Task: estimate the LDA result for InAl5As6 (C222).
Answer: volume 23.2 Å³/atom